{"compound": "a single Ru adatom at a close-packed step of Au(100)", "method": "transition-state theory on PBEsol with r2SCAN+rVV10's prefactor", "remark": "the same calculation in r2SCAN+rVV10 missed its lab check on barriers; the adatom is metastable, as it's lower once it enters or rearranges the surface", "terrace site-to-site jump frequency per path at 25 °C [s⁻¹]": 3.3e-10, "terrace site-to-site jump frequency per path at 100 °C [s⁻¹]": 9.1e-06, "terrace site-to-site jump frequency per path at 250 °C [s⁻¹]": 1.0, "terrace site-to-site jump frequency per path at 400 °C [s⁻¹]": 670}
{"compound": "a single Pt adatom at a B step (with a triangular microfacet) of Zn(0001)", "method": "transition-state theory on RPBE", "remark": "the same calculation in r2SCAN+rVV10 missed its lab check on barriers; the prefactor is assumed, and may be tenfold off; only a scale, as the barrier is under 3 kT", "terrace site-to-site jump frequency per path at 25 °C [s⁻¹]": 5.7e+12, "terrace site-to-site jump frequency per path at 100 °C [s⁻¹]": 7.3e+12, "terrace site-to-site jump frequency per path at 250 °C [s⁻¹]": 1e+13, "terrace site-to-site jump frequency per path at 400 °C [s⁻¹]": 1.4e+13}
{"compound": "Ni/Mg(0001) (single adatom, B step, triangular microfacet)", "method": "transition-state theory on RPBE with r2SCAN+rVV10's prefactor", "remark": "the same calculation in r2SCAN+rVV10 missed its lab check on barriers; the adatom is metastable, as it's lower once it enters or rearranges the surface; only a scale, as the barrier is under 3 kT", "terrace site-to-site jump frequency per path at 100 °C [s⁻¹]": 2.2e+11, "terrace site-to-site jump frequency per path at 250 °C [s⁻¹]": 4.5e+11, "terrace site-to-site jump frequency per path at 400 °C [s⁻¹]": 6.8e+11}
{"compound": "isolated Mg adatom at the A step of stepped Ru(0001) (square microfacet)", "method": "transition-state theory on PBEsol", "remark": "the same calculation in r2SCAN+rVV10 missed its lab check on barriers; only a scale, as the barrier is under 3 kT", "terrace site-to-site jump frequency per path at 25 °C [s⁻¹]": 2e+11, "terrace site-to-site jump frequency per path at 100 °C [s⁻¹]": 3.3e+11, "terrace site-to-site jump frequency per path at 250 °C [s⁻¹]": 5.8e+11, "terrace site-to-site jump frequency per path at 400 °C [s⁻¹]": 7.9e+11}
{"compound": "isolated Ta adatom at the A step of stepped Rh(111) (square microfacet)", "method": "transition-state theory on r2SCAN+rVV10 with PBEsol's prefactor", "remark": "this method missed its lab check on barriers; the adatom is metastable, as it's lower once it enters or rearranges the surface; the slab's magnetism may be an artefact", "terrace site-to-site jump frequency per path at 25 °C [s⁻¹]": 410000, "terrace site-to-site jump frequency per path at 100 °C [s⁻¹]": 9.3e+06, "terrace site-to-site jump frequency per path at 250 °C [s⁻¹]": 3.3e+08, "terrace site-to-site jump frequency per path at 400 °C [s⁻¹]": 2.4e+09}
{"compound": "isolated Al adatom at the A step of stepped Pd(111) (square microfacet)", "method": "transition-state theory on RPBE with PBEsol's prefactor", "remark": "the same calculation in r2SCAN+rVV10 missed its lab check on barriers; the adatom is metastable, as it's lower once it enters or rearranges the surface; the slab's magnetism may be an artefact", "terrace site-to-site jump frequency per path at 25 °C [s⁻¹]": 1.3e+10, "terrace site-to-site jump frequency per path at 100 °C [s⁻¹]": 4.2e+10, "terrace site-to-site jump frequency per path at 250 °C [s⁻¹]": 1.6e+11}
{"compound": "isolated Ag adatom at the A step of stepped Ir(111) (square microfacet)", "method": "transition-state theory on r2SCAN+rVV10", "remark": "this method missed its lab check on barriers", "terrace site-to-site jump frequency per path at 25 °C [s⁻¹]": 1.4e+10, "terrace site-to-site jump frequency per path at 100 °C [s⁻¹]": 3.5e+10}
{"compound": "a single Pt adatom at a B step (with a triangular microfacet) of Zr(0001)", "method": "transition-state theory on RPBE with PBEsol's prefactor", "remark": "the same calculation in r2SCAN+rVV10 missed its lab check on barriers; the program warned about an electronic state; the slab's magnetism may be an artefact", "terrace site-to-site jump frequency per path at 25 °C [s⁻¹]": 8.2e+07, "terrace site-to-site jump frequency per path at 100 °C [s⁻¹]": 6.5e+08, "terrace site-to-site jump frequency per path at 250 °C [s⁻¹]": 6.8e+09, "terrace site-to-site jump frequency per path at 400 °C [s⁻¹]": 2.5e+10}
{"compound": "isolated Co adatom at the A step of stepped Re(0001) (square microfacet)", "method": "transition-state theory on r2SCAN+rVV10", "remark": "this method missed its lab check on barriers; functionals disagree on its spin", "terrace site-to-site jump frequency per path at 25 °C [s⁻¹]": 1.3e+08, "terrace site-to-site jump frequency per path at 100 °C [s⁻¹]": 9.6e+08, "terrace site-to-site jump frequency per path at 250 °C [s⁻¹]": 9.7e+09, "terrace site-to-site jump frequency per path at 400 °C [s⁻¹]": 3.5e+10}
{"compound": "Ta monomer at a close-packed step on Pt(100)", "method": "transition-state theory on r2SCAN+rVV10", "remark": "this method missed its lab check on barriers; the adatom is metastable, as it's lower once it enters or rearranges the surface; the program warned about an electronic state", "terrace site-to-site jump frequency per path at 25 °C [s⁻¹]": 9.5e-25, "terrace site-to-site jump frequency per path at 100 °C [s⁻¹]": 2e-17, "terrace site-to-site jump frequency per path at 250 °C [s⁻¹]": 4.6e-09, "terrace site-to-site jump frequency per path at 400 °C [s⁻¹]": 0.00019}
{"compound": "a single Mn adatom at a close-packed step of Ag(100)", "method": "transition-state theory on r2SCAN+rVV10", "remark": "this method missed its lab check on barriers", "terrace site-to-site jump frequency per path at 25 °C [s⁻¹]": 22000, "terrace site-to-site jump frequency per path at 100 °C [s⁻¹]": 980000, "terrace site-to-site jump frequency per path at 250 °C [s⁻¹]": 7.4e+07, "terrace site-to-site jump frequency per path at 400 °C [s⁻¹]": 8.1e+08}
{"compound": "Mg monomer at a close-packed step on Ta(110)", "method": "transition-state theory on r2SCAN+rVV10 with PBEsol's prefactor", "remark": "this method missed its lab check on barriers; the program warned about an electronic state; the slab's magnetism may be an artefact", "terrace site-to-site jump frequency per path at 25 °C [s⁻¹]": 2.2e+10, "terrace site-to-site jump frequency per path at 100 °C [s⁻¹]": 5.2e+10}
{"compound": "Zr monomer at a close-packed step on Cu(100)", "method": "transition-state theory on PBEsol with r2SCAN+rVV10's prefactor", "remark": "the same calculation in r2SCAN+rVV10 missed its lab check on barriers; the adatom is metastable, as it's lower once it enters or rearranges the surface", "terrace site-to-site jump frequency per path at 25 °C [s⁻¹]": 4800, "terrace site-to-site jump frequency per path at 100 °C [s⁻¹]": 280000, "terrace site-to-site jump frequency per path at 250 °C [s⁻¹]": 2.8e+07, "terrace site-to-site jump frequency per path at 400 °C [s⁻¹]": 3.7e+08}
{"compound": "Au/Ti(0001) (single adatom, B step, triangular microfacet)", "method": "transition-state theory on RPBE with PBEsol's prefactor", "remark": "the same calculation in r2SCAN+rVV10 missed its lab check on barriers; only a scale, as the barrier is under 3 kT", "terrace site-to-site jump frequency per path at 100 °C [s⁻¹]": 7.8e+10, "terrace site-to-site jump frequency per path at 250 °C [s⁻¹]": 1.8e+11, "terrace site-to-site jump frequency per path at 400 °C [s⁻¹]": 2.9e+11}
{"compound": "single Ir adatom at an A step (with a square microfacet) of fcc Co(111)", "method": "transition-state theory on r2SCAN+rVV10 with RPBE's prefactor", "remark": "this method missed its lab check on barriers; only a scale, as the barrier is under 3 kT", "terrace site-to-site jump frequency per path at 25 °C [s⁻¹]": 4e+11, "terrace site-to-site jump frequency per path at 100 °C [s⁻¹]": 5.4e+11, "terrace site-to-site jump frequency per path at 250 °C [s⁻¹]": 7.8e+11, "terrace site-to-site jump frequency per path at 400 °C [s⁻¹]": 9.4e+11}
{"compound": "a single Zr adatom at a B step (with a triangular microfacet) of Hf(0001)", "method": "transition-state theory on PBEsol", "remark": "the same calculation in r2SCAN+rVV10 missed its lab check on barriers; only a scale, as the barrier is under 3 kT", "terrace site-to-site jump frequency per path at 25 °C [s⁻¹]": 4.2e+11, "terrace site-to-site jump frequency per path at 100 °C [s⁻¹]": 5.4e+11, "terrace site-to-site jump frequency per path at 250 °C [s⁻¹]": 7.2e+11, "terrace site-to-site jump frequency per path at 400 °C [s⁻¹]": 8.5e+11}